Simulation summary

| crystal | system | theory | strain energy Es [meV per atom] | average in-plane stress (tensile positive) [N/m] |
|---|---|---|---|---|
| Bi2Te2Se | sheet, both in-plane lattice constants changed by +1.5% | PET-MAD-S 1.6 (machine-learned potential) | 2.839 | 0.905 |